Ag4Ta3NbO12 (Im-3m) | HSE06 (remark: doubtful: the cell and its end members may not have kept one structure) | E_mix (ref. AgTaO3 and AgNbO3, both Pm-3m): 0.265 meV/atom